{"compound": "TiZr2Zn3", "space_group": "P4/mmm", "method": "rev-vdW-DF2", "density of states within about 0.4 eV of the Fermi energy [states/eV per atom]": 0.646}
{"compound": "NbCuAl", "space_group": "P4/nmm", "method": "DFT (r2SCAN)", "volume [Å³/atom]": 15.3}
{"compound": "NaMgBN2", "space_group": "I-4m2", "method": "OFR2", "volume [Å³/atom]": 14.7}
{"compound": "MgPO3", "space_group": "R-3", "method": "DFT (r2SCAN)", "lowest zone-center optical phonon frequency (negative if imaginary) [1/cm]": -319.8, "direction-averaged optical dielectric constant": 4.770, "isotropically averaged refractive index n(λ → ∞)": 2.184, "refractive index difference n_e − n_o": -0.082}
{"compound": "BiSbOS2", "space_group": "P4/nmm", "method": "rSCAN", "remark": "doubtful: it includes the strain energy of another functional's geometry", "E_f [eV/atom]": -0.73}
{"compound": "CaPtAsN", "space_group": "P4/nmm", "method": "DFT-PBEsol", "E_f [eV/atom]": -0.59}
{"compound": "CsRb2InCl6", "space_group": "R3", "method": "hybrid DFT (HSE06)", "theoretical band gap [eV]": 5.20}
{"compound": "Sn2Ge2SSe3", "space_group": "Pm", "system": "+3% biaxial strain in the (001) plane", "method": "rVV10", "volume [Å³/atom]": 27.3}
{"compound": "Al4Se3S3", "space_group": "Cm", "system": "under uniaxial strain of +0.5% in the [001] direction", "method": "GW (G0W0@r2SCAN)", "theoretical E_g (direct) [eV]": 2.809}
{"compound": "Cs2TlGaCl6", "space_group": "Fm-3m", "method": "PET-OMAD-S (machine-learned potential)", "E_f [eV/atom]": -1.51}
{"compound": "K2InCl5", "space_group": "C2", "method": "DFT (r2SCAN)", "lowest zone-center optical phonon frequency (negative if imaginary) [1/cm]": 53.76}
{"compound": "TaZr2", "space_group": "Cmmm", "method": "DFT (r2SCAN)", "density of states within about 0.2 eV of the Fermi energy [states/eV per atom]": 1.707, "polarization-averaged intraband plasma energy [eV]": 5.463, "directionally averaged resistivity–mean free path product [10⁻¹⁶ Ω m²]": 6.422}
{"compound": "Ga2AlSb3", "space_group": "I-4m2", "system": "under uniaxial strain of +3.6% in the [100] direction", "method": "SCAN0", "theoretical band gap [eV]": 1.25}
{"compound": "NbW2", "space_group": "C2/m", "method": "vdW-DF3-opt1", "volume [Å³/atom]": 16.3}
{"compound": "C2I4S2", "space_group": "P2_1/c", "method": "PET-MAD-S 1.6+D3(BJ) (machine-learned potential)", "remark": "without LO-TO splitting", "highest phonon wavenumber at q = 0 (without LO–TO splitting) [1/cm]": 777}
{"compound": "AgPdO2", "space_group": "Pmmm", "method": "DFT (r2SCAN)", "bulk resistivity at room temperature [micro-ohm cm]": 42.8}
{"compound": "CoAlSi", "space_group": "P2_1/m", "system": "pressure: 9 GPa", "method": "DFT (r2SCAN)", "volume [Å³/atom]": 12.7}
{"compound": "Ga2B2P3Sb", "space_group": "R3m", "method": "PET-OMAD-S (machine-learned potential)", "E_f [eV/atom]": -0.10}
{"compound": "TaMo2", "space_group": "Cmcm", "method": "DFT (r2SCAN)", "E_f [eV/atom]": -0.17}
{"compound": "Ca2Ti2SnSiO10", "space_group": "C2", "system": "(010)-plane biaxial strain: +2.25%", "method": "r2SCAN+D3(BJ)", "volume [Å³/atom]": 12.6}
{"compound": "bismuth sulfide", "space_group": "R-3c", "system": "under uniaxial strain of +1.6% in the [0001] direction", "method": "AM05", "E_strain [meV per atom]": 0.630, "applied uniaxial stress (σ > 0 for tension) [GPa]": 0.470}
{"compound": "potassium metagallate", "space_group": "P6_3/mmc", "method": "DFT-PBEsol", "remark": "doubtful", "reciprocal of the direction-averaged inverse hole effective mass [m0]": 1.531}
{"compound": "GdNiAs", "space_group": "P6_3/mmc", "method": "hybrid DFT (HSE06)", "density of states within about 0.2 eV of the Fermi energy [states/eV per atom]": 0.257, "DOS spin polarization near E_F [%]": 69.72, "largest local spin magnetic moment μ_spin [μB]": 7.098}
{"compound": "MnMo3Co4", "space_group": "I4/mmm", "method": "MACE-MPA-0 (machine-learned potential)", "arithmetic mean of the Voigt and Reuss shear moduli [GPa]": 81.76, "polycrystalline Young's modulus (Hill) [GPa]": 213.7, "maximum phonon frequency at Γ (simulation cell) [1/cm]": 236.7, "Poisson's ratio from the Hill-averaged bulk and shear moduli": 0.307, "longitudinal wave velocity of the polycrystalline aggregate [km/s]": 5.500, "transverse sound velocity v_t of the polycrystalline aggregate [km/s]": 2.904}
{"compound": "BaSrPt2O6", "space_group": "Amm2", "method": "MACE-MPA-0 (machine-learned potential)", "arithmetic mean of the Voigt and Reuss shear moduli [GPa]": 51.19, "polycrystalline Young's modulus (Hill) [GPa]": 134.8, "Poisson's ratio from the Hill-averaged bulk and shear moduli": 0.317, "longitudinal wave velocity of the polycrystalline aggregate [km/s]": 4.689, "transverse sound velocity v_t of the polycrystalline aggregate [km/s]": 2.427, "Debye temperature (elastic) [K]": 339.0}
{"compound": "In4N3Sb", "space_group": "R3m", "method": "DFT (r2SCAN)", "remark": "without LO-TO splitting", "highest phonon wavenumber at q = 0 (without LO–TO splitting) [1/cm]": 604}
{"compound": "Ti4Cr", "space_group": "I4/m", "system": "+3% biaxial strain in the (001) plane", "method": "hybrid DFT (HSE06)", "density of states within about 0.2 eV of the Fermi energy [states/eV per atom]": 0.638, "E_strain [meV per atom]": 22.02, "average of the two in-plane principal stresses (tension taken as positive) [GPa]": 7.187}
{"compound": "As4TeSe3Cl4", "space_group": "P1", "method": "HSE06+D3(BJ)", "remark": "doubtful: it includes the strain energy of another functional's geometry", "ΔH_mix relative to AsSeCl (C2/m) and AsTeCl (C2/m) [meV per atom]": 5.183}
{"compound": "ZrAgGa2", "space_group": "P4/mmm", "method": "PBEsol+SOC", "density of states within about 0.2 eV of the Fermi energy [states/eV per atom]": 0.363}
{"compound": "Y2Sc6O", "space_group": "Fm-3m", "method": "DFT-PBEsol", "Poisson's ratio from the Hill-averaged bulk and shear moduli": 0.403}
{"compound": "Sc3NiCu2", "space_group": "P4/mmm", "method": "DFT-PBEsol", "volume [Å³/atom]": 16.1}
{"compound": "ZrTiGe", "space_group": "I4/mmm", "method": "TPSS", "E_f [eV/atom]": -0.80}